vdW-DF-cx predicts that C3 Ge2 Si3(110) (Fmm2, no. 42) (9.5 Å film) has an electron affinity (EA) of 4.67 eV.
PBE gives As3 B1 In2(112̄0) (P3m1, no. 156) (8.0 Å film) an electron affinity (EA) of 4.13 eV.
PBEsol gives N2 Si1 Zn1(112̄0) (R3̄m, no. 166) (5.6 Å film) an electron affinity (EA) of 4.24 eV.
HSE06@PBE predicts that the (010) surface of CaC2-II (C2/c) (4.1 Å film) has an electron affinity (EA) of 1.91 eV.